Simulation summary

an O vacancy near the interface of monoclinic ZrO2(001) on amorphous SiO2, 0.6 Å into the amorphous SiO2 from interface 1, at a site bonded to 1 Si + 1 Zr by TASK (remark: one site in one model; a metastable level in HSE06; the same calculation in HSE06 missed its lab check) → (+2/+1) charge transition level above the VBM of monoclinic ZrO2 4.17 eV, (+1/0) charge transition level above the VBM of monoclinic ZrO2 3.27 eV